Computed values

Zn3Te2Se [Cc]; r2SCANh; calculated min. direct gap 2.26 eV; crystal density 5.54 g cm⁻³; E_hull (compound itself excluded from the hull) 14 meV/atom
stannite Cu2HgSnSe4 (102); RPBE; ΔE_ads of undissociated H2O at the RPBE level -0.39 eV
Ba5Co5O14 [C2]; r2SCAN+U; V/N 13.8 Å3/atom
Sc31TiAg32 [Im-3m]; r²SCAN (remark: the magnetic order is undecided); maximum atomic magnetic moment μ_max 1.53 μ_B; magnetic polarization J 0.02 T; unsigned degree of spin polarisation at EF 2 %; energy by which FM order is favored over the best competing order -1 meV per magnetic atom